Simulation summary

crystal, space group, case, method, calculated energy band gap [eV], experiment
Mg4VN4, P-43m, "+2.4% biaxial strain in the (001) plane, other dimensions held", DFT-PBEsol, 0.00, -
3C-silicon carbide, -, -1.5% uniaxial strain along [110], DFT-PBE, 1.22, "unstrained SiC (beta, F-43m): band gap 2.4 eV"
wurtzite LaN, P63mc, -, rSCAN, 1.46, -
BeSiCO, "Pmm2, orthorhombic", -, DFT-PBEsol, 0.55, -
Li2O, Fm-3m, at 4 GPa, GW (G0W0 from LDA), 7.92, Li2O (Fm-3m) at ambient pressure: band gap 8.0 eV (single crystal)
gallium telluride (GaTe), -, "two-dimensional (2D) nanosheet, +2% uniaxial strain in its plane, at right angles to a shortest lattice vector", HSE06@PBE, 2.21, -
TiTa2NbAl8 intermetallic, "Imm2, orthorhombic", -, DFT-PBE, 0.00, -
antiperovskite Sc3InN, Pm-3m, -4.5% biaxial strain in the (001) plane, DFT-PBEsol, 0.00, -